First-principles data

Crystal, Space group, System, measured, Method, Result
monoclinic SrFeTe2O6, "C2/c, No. 15", -, -, r2SCAN+U, energy above the ground-state hull 172 meV per atom; ρ 4.48 g cm⁻³; formation energy per atom including spin-orbit coupling -1.625 eV per atom
monoclinic HfHg3S2Cl6, "P2_1/c, No. 14", -, -, r2SCAN+rVV10, mean Bader effective charge Q_B of Hg 0.71 e; mean Bader effective charge Q_B of Hf 2.50 e; mean Bader effective charge Q_B of S -0.33 e; mean Bader effective charge Q_B of Cl -0.66 e
cubic ZrS2, "Fd-3m, No. 227", -, "ZrS2 (phase not stated): band gap 1.68 eV (single crystal, 298 K, indirect, E perpendicular to c, optical transmission)", HSE06, calculated smallest valence-to-conduction band separation at the same k-point 1.25 eV; calculated band gap in the presence of spin-orbit coupling 1.22 eV
Mg4Pt5Sb4, R3m, -, -, r2SCAN, formation energy per atom -0.7 eV per atom
orthorhombic SnAg2SiTe4, "Fmm2, No. 42", -, -, r2SCAN+rVV10, CBM effective mass 0.22 m_e
KNb4O6, P4/mmm, -, -, r2SCAN, 3p orbital population per K atom (occupied states) 6.0; K 3p-band center vs. E_F (occupied states) -13.95 eV; 4d orbital population per Nb atom (occupied states) 3.3; Nb 4d-band center vs. E_F (occupied states) -3.68 eV; 2p orbital population per O atom (occupied states) 4.9; O 2p-band center vs. E_F (occupied states) -5.49 eV
trigonal CrYbPoO6, "P-31c, No. 163", -, -, r2SCAN, total magnetic moment per atom 0.0 μB per atom
monoclinic BaSO3, "P2_1/m, No. 11", -, -, r2SCAN, CBM effective mass 1.00 m_e
tetragonal BiIr2Y5, "I4/mcm, No. 140", -, -, r2SCAN, total magnetic moment per atom 0.0 μB per atom
tetragonal InPtPd2, "P4/mmm, No. 123", -, -, r2SCAN, shear modulus 51.7 GPa; modulus of elasticity in tension 142 GPa; ν 0.37; ρ 13.5 g cm⁻³; bulk modulus under hydrostatic loading 180 GPa; A^U 1.1
hexagonal SrAs, "P-62m, No. 189", -, -, r2SCAN with spin–orbit coupling, r2SCAN+SOC band gap 0.26 eV
orthorhombic CrZnCs2S4, "Fddd, No. 70", -, -, HSE06, calculated bandgap energy 2.4 eV
rhombohedral Fe7La2, "R-3m, No. 166", -, -, r2SCAN, total magnetic moment per atom 1.8 μB per atom
Rb2SnO2S, Cmcm, -, -, r2SCAN, 4p orbital population per Rb atom (occupied states) 6.0; occupied Rb 4p band center relative to the valence band maximum -10.04 eV; 5s orbital population per Sn atom (occupied states) 0.8; occupied Sn 5s band center relative to the valence band maximum -6.10 eV; 5p orbital population per Sn atom (occupied states) 1.2; occupied Sn 5p band center relative to the valence band maximum -3.89 eV
Nb4Cr3Ru, Pmmm, -, -, r2SCAN, bulk resistivity times mean free path along the axis where the product is largest 12.8 ×10⁻¹⁶ Ω m²; spin polarization of the current -5 %
hexagonal RhMgSr, "P-62m, No. 189", -, -, r2SCAN, strontium 4d density of states at the Fermi energy per eV per strontium atom 0.47; rhodium 4d density of states at the Fermi energy per eV per rhodium atom 0.41
monoclinic AlAg2Sr2, "C2/m, No. 12", -, -, r2SCAN, "colour parameter L* 82; a* 2; CIELAB b* -2; CIE 1976 a,b chroma 3"
La2Rh3Sn5, Ibam, -, -, r2SCAN, largest on-site spin moment (sphere-integrated) 0.24 μB
orthorhombic PtLaO3, "Pbcm, No. 57", -, -, HSE06, smallest eigenvalue of the electron effective-mass tensor 0.86 m_e; m*_DOS (electrons) 5.4 m_e; N_C (300 K) 3.1e+20 cm⁻³; effective hole mass 4.8 m_e; m_h* in the lightest direction 3.3 m_e; maximum hole effective mass over all directions 9.0 m_e
tetragonal GaZn12Ag3, "P4/mmm, No. 123", -, -, r2SCAN, average atomic basin volume of silver from Bader analysis 17.8 Å³; average atomic basin volume of zinc from Bader analysis 14.1 Å³; average atomic basin volume of gallium from Bader analysis 16.5 Å³
triclinic Zn7Rh4Mg, "P-1, No. 2", -, -, r2SCAN, "Drude plasma frequency 3.46 eV; Fermi velocity v_F (rms) 4.61 ×10⁵ m/s; bulk resistivity × electron mean free path 20.2 ×10⁻¹⁶ Ω m²; ħω_p,min 3.18 eV; largest principal value of ω_p 3.69 eV; electrical resistivity times electron mean free path (ρ·λ) for transport along the best axis 18.7 ×10⁻¹⁶ Ω m²"
tetragonal Ga5La4Ca, "P4/mmm, No. 123", -, -, r2SCAN, calcium 3d density of states at the Fermi energy per eV per calcium atom 0.35; lanthanum 5d density of states at the Fermi energy per eV per lanthanum atom 0.58; lanthanum 4f density of states at the Fermi energy per eV per lanthanum atom 0.076; gallium 4s density of states at the Fermi energy per eV per gallium atom 0.036; gallium 4p density of states at the Fermi energy per eV per gallium atom 0.34
orthorhombic Au2Pd2Ca3Ge4, "Immm, No. 71", -, -, r2SCAN, "Drude plasma frequency 4.20 eV; Fermi velocity v_F (rms) 5.35 ×10⁵ m/s; bulk resistivity × electron mean free path 15.9 ×10⁻¹⁶ Ω m²; ħω_p,min 3.11 eV; largest principal value of ω_p 4.74 eV; electrical resistivity times electron mean free path (ρ·λ) for transport along the best axis 12.7 ×10⁻¹⁶ Ω m²"
tetragonal Ir5W4Nb, "P4/mmm, No. 123", 193Ir nuclear gamma resonance (NGR) spectrum, -, r2SCAN, mean isomer shift δ with respect to metallic iridium 0.83 mm/s
triclinic BaN2H6Se2, "P-1, No. 2", -, -, r2SCAN+rVV10, energy above the ground-state hull 10 meV per atom; cohesive energy (E_coh) 3.54 eV per atom; ρ 3.52 g cm⁻³
rock-salt RbH, -, -, -, r2SCAN+rVV10 shifted to the HSE06 gap, static refractive index n(0) 1.62; electronic dielectric constant 2.61; n at 589 nm 1.66; Abbe number V_d 17; optical absorption edge at 1 μm⁻¹ (direct transitions only) 3.90 eV; calculated excess of the optical onset over the energy gap 0.00 eV
monoclinic CuPd6Co, "C2/m, No. 12", -, -, r2SCAN, shortest Co–Pd bond length 2.70 Å; NN Pd–Pd separation 2.70 Å; shortest Pd–Cu bond length 2.71 Å
tetragonal GaPd4Sc5, "P4/mmm, No. 123", -, -, r2SCAN, DOS at E_F 0.60 per eV per atom
Sr3Ga4Al2, P-6m2, -, -, r2SCAN, Re ε_r at 633 nm wavelength -2.4; absorptive part ε_2 of the complex permittivity for 633 nm light 13
trigonal BiZnAu4La2, "P-3m1, No. 164", -, -, r2SCAN, bulk modulus B 80 GPa
monoclinic Au7Pd5, "C2/m, No. 12", -, -, r2SCAN, average volume per atom 16 Å3/atom
orthorhombic Ti3O4, "Fmm2, No. 42", -, -, r2SCAN+U, bulk modulus B 194 GPa